Calculated properties

Task: estimate the r2SCAN+rVV10 result for non-crystalline 37.3Al₂O₃–50.7SiO₂–11.9B₂O₃ (mol%) (remark: a learned potential made the glass).
Answer: Cahill-Pohl minimum thermal conductivity at 300 K 1.2 W/(m K), Cahill-Pohl minimum thermal conductivity at high temperature 1.4 W/(m K), longitudinal speed of sound 6.07 km/s and transverse speed of sound 3.60 km/s

Task: estimate the r2SCAN+rVV10 result for non-crystalline HfO₁.₁₀₆N₀.₅₉₆ (remark: a learned potential made the glass).
Answer: electronic dielectric constant 5.53 and static dielectric constant 25.2

Q: What does r2SCAN+rVV10 give for non-crystalline 21.2Nb₂O₅–8.5SiO₂–70.3TeO₂ (mol%) (remark: a learned potential made the glass)?
A: The harmonic heat capacity (500 K) is 0.489 J/(g K) and the harmonic heat capacity (600 K) is 0.506 J/(g K).

Q: What does r2SCAN+rVV10 give for non-crystalline As₃₄Ag₂₁Se₂₃S₂₂ (remark: a learned potential made the glass; its conductivities tend to be high)?
A: The Cahill-Pohl minimum thermal conductivity at 300 K is 0.38 W/(m K), the Cahill-Pohl minimum thermal conductivity at high temperature is 0.39 W/(m K), the longitudinal speed of sound is 2.90 km/s and the transverse speed of sound is 1.42 km/s.